Computed values

| compound | space group | method | bulk modulus B [GPa] |
|---|---|---|---|
| Mg2Cd2Te3Se | C2 | r2SCAN | 41 |
| Zn2P2S6 | C2/m | r²SCAN+rVV10 | 36 |
| V12O29 | C2/m | r2SCAN | 80 |
| Ca3GaN3 | P63/m | r2SCAN | 88 |
| gamma′-Cu3Al | - | r2SCAN | 152 |
| NaAgCl4 | P21/c | r²SCAN+rVV10 | 18 |
| CsSb2F7 | C2/c | r²SCAN+rVV10 | 23 |
| Sr3AsN | Pm-3m | r²SCAN+rVV10 | 54 |
| Ba2CdO3 | Immm | r2SCAN | 81 |
| SmPdGa | Pnma | r2SCAN | 97 |
| Bi2O2Te | I4/mmm | r2SCAN | 80 |
| BiInTeO6 | P-31c | r2SCAN | 138 |